Ta2Co2GeSi (I-42d), (001) slab, nonmagnetic calculation; DFT-r2SCAN; E_surf 3.02 J m-2
Rb3W2Si2N8 (P-4m2), (112) surface; DFT-r2SCAN; E_surf 1.03 J m-2
BeZnSi2As4 (I-4), (100) slab; DFT-r2SCAN; E_surf 0.90 J m-2
Ge2TeSe (R3m), (01-15) slab; r²SCAN+rVV10; E_surf 0.38 J m-2
Zn8Be8Ge15RuN32 (P-4), (110) slab; DFT-r2SCAN; E_surf 1.95 J m-2
Zn15SnS16 (I-43m), (110) slab; DFT-r2SCAN; E_surf 0.35 J m-2
YGaF6 (R-3), (2-1-16) slab; r²SCAN+rVV10 (remark: perhaps lowered by a distortion); E_surf 0.77 J m-2
Hf3ReOs2N (Fd-3m), (111) slab; DFT-r2SCAN; E_surf 2.70 J m-2
Nb3Mo2Si3C (P63/mcm), (11-20) slab; DFT-r2SCAN; E_surf 2.36 J m-2
Pt8Sn (P-31m), (2-1-12) slab; DFT-r2SCAN; E_surf 1.59 J m-2
Hg3Cd8MoTe8Se4 (Cm), (110) slab; r²SCAN+rVV10; E_surf 0.31 J m-2
La2PtC (Cmcm), (110) slab; DFT-r2SCAN; E_surf 0.81 J m-2
LiTiPt2 (Fm-3m), (110) slab; DFT-r2SCAN; E_surf 1.42 J m-2
K7Zn4InSe8 (Pm), (101) slab; DFT-r2SCAN; E_surf 0.26 J m-2
Mn3Ga4 (C2/m), (010) slab; DFT-r2SCAN; E_surf 1.16 J m-2
Zr4Ru7Si2Sb2 (Cmm2), (110) slab; DFT-PBEsol; E_surf 1.88 J m-2